{"formula": "HfWN2", "sg": "P-6m2", "xc": "PET-OMAD-S (machine-learned potential)", "lowest optical phonon at the zone centre (negative if imaginary) [cm⁻¹]": 109.3}
{"formula": "Ba3CaH8", "sg": "Pm-3m", "xc": "PET-MAD-S 1.6+D3(BJ) (machine-learned potential)", "energy of formation [eV per atom]": -0.62}
{"formula": "GeSiO4", "sg": "P21", "case": "+1% uniaxial strain along [100]", "xc": "HSE06@PBE", "calculated smallest direct gap [eV]": 5.902}
{"formula": "BYNO (Ba2YNbO6)", "sg": "Fm-3m", "case": "-0.75% biaxial strain in the (001) plane", "xc": "r²SCAN", "remark": "doubtful", "mean electron mass [electron masses]": 0.70}